Computed values

1. clean amorphous InGaZnO4 surface, surface Ga atom (bonded to 3 O, and to C of the adsorbate; 1.2 Å below the adsorbate-free surface's top heavy atom) beside reacted CF2 (split into CF (on Ga and O) and F (on Ga and Zn)), coverage 0.86 per nm²: r2SCAN ΔSCF on r2SCAN+rVV10 geometries (remark: its lab check passed, but had no case like this; one small patch, and a learned potential made the glass; other products may be lower) EB(Ga 2p3/2) − EB(substrate Ga 2p3/2) 1.05 eV, ΔBE_initial(Ga 2p3/2) vs. substrate peak 0.80 eV, final-state (screening) contribution to the Ga 2p3/2 binding energy shift from the substrate line 0.25 eV
2. GaN(0001), with OH on three in four of the top Ga atoms and H2O on the rest, surface Ga atom (bonded to O and 3 N; 1.8 Å below the surface's top heavy atom; one of 12 alike): PBEsol ΔSCF on r2SCAN+rVV10 geometries (remark: its lab check passed, but had no case like this; the slab has an unscreened polarization field; the surface is metastable, as it has a lower form; the slab's own field lowers the top's lines by roughly 0.2 eV against the substrate's) EB(Ga 2p3/2) − EB(substrate Ga 2p3/2) -0.05 eV
3. GaAs(110) (clean surface), surface Ga atom (bonded to 3 As, and to Cl of the adsorbate; 0.3 Å below the adsorbate-free surface's top heavy atom) beside the adsorbed product of the step MoO2Cl2 → MoO2Cl* + Cl*, coverage 0.74 per nm²: r2SCAN ΔSCF on r2SCAN+rVV10 geometries (remark: its lab check passed, but had no case like this; the product may have lower forms) EB(Ga 2p3/2) − EB(substrate Ga 2p3/2) 0.23 eV, ΔBE_initial(Ga 2p3/2) vs. substrate peak -0.09 eV, final-state (screening) contribution to the Ga 2p3/2 binding energy shift from the substrate line 0.32 eV
4. hydroxyl-covered β-Ga2O3(010) slab with 5.8 terminal and 5.8 bridging OH per nm² of surface, surface Ga atom (bonded to 4 O; 1.6 Å below the surface's top heavy atom; one of 4 alike): r2SCAN ΔSCF on r2SCAN+rVV10 geometries (remark: its lab check passed, but had no case like this) EB(Ga 2p3/2) − EB(substrate Ga 2p3/2) 0.03 eV, ΔBE_initial(Ga 2p3/2) vs. substrate peak -0.12 eV, final-state (screening) contribution to the Ga 2p3/2 binding energy shift from the substrate line 0.15 eV